Computed values

Ho3Ru2Ge3 [#63], 99Ru Mössbauer effect
functional: r²SCAN
isomer shift against Ru metal (Ru): -0.38 mm/s
quadrupole coupling (Ru): -0.46 mm/s
field gradient Vzz (Ru): -5.91 ×10²¹ V/m²
field gradient's asymmetry (Ru): 0.53

Zr2Ru [#139], 99Ru Mössbauer effect
functional: r²SCAN
isomer shift against Ru metal (Ru): -0.06 mm/s
quadrupole coupling (Ru): -0.05 mm/s
field gradient Vzz (Ru): -0.68 ×10²¹ V/m²
field gradient's asymmetry (Ru): 0.00

SrRuSbO6 [#149], 99Ru Mössbauer effect
functional: r²SCAN
isomer shift against Ru metal (Ru): 0.06 mm/s
quadrupole coupling (Ru): 0.14 mm/s
field gradient Vzz (Ru): 1.79 ×10²¹ V/m²
field gradient's asymmetry (Ru): 0.22

Ca2MgRu2 [#71], 99Ru Mössbauer effect
functional: r²SCAN
isomer shift against Ru metal (Ru): 0.15 mm/s
quadrupole coupling (Ru): 1.48 mm/s
field gradient Vzz (Ru): 19.0 ×10²¹ V/m²
field gradient's asymmetry (Ru): 0.05

Y4RuPd [#15], 99Ru Mössbauer effect
functional: r²SCAN
isomer shift against Ru metal (Ru): 0.19 mm/s
quadrupole coupling (Ru): 1.11 mm/s
field gradient Vzz (Ru): 14.3 ×10²¹ V/m²
field gradient's asymmetry (Ru): 0.62

LaRu3Si2 [#191], 99Ru Mössbauer effect
functional: r²SCAN
isomer shift against Ru metal (Ru): -0.42 mm/s
quadrupole coupling (Ru): 0.58 mm/s
field gradient Vzz (Ru): 7.48 ×10²¹ V/m²
field gradient's asymmetry (Ru): 0.82

FeRuIr2 [#139], 99Ru Mössbauer effect
functional: r²SCAN
isomer shift against Ru metal (Ru): -0.16 mm/s

SrRuGe [#129], 99Ru Mössbauer effect
functional: r²SCAN+rVV10
isomer shift against Ru metal (Ru): -0.46 mm/s
quadrupole coupling (Ru): 0.58 mm/s
field gradient Vzz (Ru): 7.54 ×10²¹ V/m²
field gradient's asymmetry (Ru): 0.00

Ti2FeRu [#225], 99Ru Mössbauer effect
functional: r²SCAN
isomer shift against Ru metal (Ru): 0.17 mm/s
quadrupole coupling (Ru): 0.00 mm/s

Ta5RuPt4 [#123], 99Ru Mössbauer effect
functional: r²SCAN
isomer shift against Ru metal (Ru): 0.09 mm/s
quadrupole coupling (Ru): 0.42 mm/s
field gradient Vzz (Ru): 5.45 ×10²¹ V/m²
field gradient's asymmetry (Ru): 0.00

Sc3Mg2Ru [#123], 99Ru Mössbauer effect
functional: r²SCAN
isomer shift against Ru metal (Ru): -0.02 mm/s
quadrupole coupling (Ru): 0.34 mm/s
field gradient Vzz (Ru): 4.37 ×10²¹ V/m²
field gradient's asymmetry (Ru): 0.00

Zr2MnRu [#123], 99Ru Mössbauer effect
functional: r²SCAN
isomer shift against Ru metal (Ru): 0.08 mm/s
quadrupole coupling (Ru): -0.17 mm/s
field gradient Vzz (Ru): -2.20 ×10²¹ V/m²
field gradient's asymmetry (Ru): 0.00

LaRuGa5 [#123], 99Ru Mössbauer effect
functional: r²SCAN
isomer shift against Ru metal (Ru): -0.34 mm/s
quadrupole coupling (Ru): -0.04 mm/s
field gradient Vzz (Ru): -0.53 ×10²¹ V/m²
field gradient's asymmetry (Ru): 0.00

Mg2CoRuP2 [#72], 99Ru Mössbauer effect
functional: r²SCAN
isomer shift against Ru metal (Ru): -0.41 mm/s
quadrupole coupling (Ru): -0.28 mm/s
field gradient Vzz (Ru): -3.58 ×10²¹ V/m²
field gradient's asymmetry (Ru): 0.69

Zr3Ru [#71], 99Ru Mössbauer effect
functional: r²SCAN
isomer shift against Ru metal (Ru): 0.02 mm/s
quadrupole coupling (Ru): -0.37 mm/s
field gradient Vzz (Ru): -4.75 ×10²¹ V/m²
field gradient's asymmetry (Ru): 0.43

TiRuRhZn [P4mm], 99Ru Mössbauer spectrum
functional: r²SCAN
isomer shift against Ru metal (Ru): -0.24 mm/s
quadrupole coupling (Ru): 0.00 mm/s
field gradient Vzz (Ru): 0.037 ×10²¹ V/m²
field gradient's asymmetry (Ru): 0.00

MgHfRuPt [#216], 99Ru Mössbauer effect
functional: r²SCAN
isomer shift against Ru metal (Ru): -0.39 mm/s
quadrupole coupling (Ru): 0.00 mm/s

La2Ru2In3 [#2], 99Ru Mössbauer effect
functional: r²SCAN
isomer shift against Ru metal (Ru): -0.54 mm/s
quadrupole coupling (Ru): 1.19 mm/s
field gradient Vzz (Ru): 15.3 ×10²¹ V/m²
field gradient's asymmetry (Ru): 0.19

CaLaMnRuO6 [#7], 99Ru Mössbauer effect
functional: r²SCAN
isomer shift against Ru metal (Ru): -0.07 mm/s
quadrupole coupling (Ru): 0.22 mm/s
field gradient Vzz (Ru): 2.78 ×10²¹ V/m²
field gradient's asymmetry (Ru): 0.48

Sc2RuAl3 [#166], 99Ru Mössbauer effect
functional: r²SCAN
isomer shift against Ru metal (Ru): -0.27 mm/s
quadrupole coupling (Ru): 0.12 mm/s
field gradient Vzz (Ru): 1.57 ×10²¹ V/m²
field gradient's asymmetry (Ru): 0.00

Li2MnRuO6 [#5], 99Ru Mössbauer effect
functional: r²SCAN
isomer shift against Ru metal (Ru): 0.28 mm/s
quadrupole coupling (Ru): -0.84 mm/s
field gradient Vzz (Ru): -10.8 ×10²¹ V/m²
field gradient's asymmetry (Ru): 0.07

Hf3Ni2Ru [P4/mmm], 99Ru Mössbauer spectrum
functional: r²SCAN
isomer shift against Ru metal (Ru): -0.02 mm/s
quadrupole coupling (Ru): 0.10 mm/s
field gradient Vzz (Ru): 1.34 ×10²¹ V/m²
field gradient's asymmetry (Ru): 0.00

NbMn4Ru [F-43m], 99Ru Mössbauer spectrum
functional: r²SCAN
isomer shift against Ru metal (Ru): -0.17 mm/s
quadrupole coupling (Ru): -0.07 mm/s
field gradient Vzz (Ru): -0.96 ×10²¹ V/m²
field gradient's asymmetry (Ru): 0.00

RuRh3Al4 [#47], 99Ru Mössbauer effect
functional: r²SCAN
isomer shift against Ru metal (Ru): -0.45 mm/s
quadrupole coupling (Ru): -0.48 mm/s
field gradient Vzz (Ru): -6.20 ×10²¹ V/m²
field gradient's asymmetry (Ru): 0.08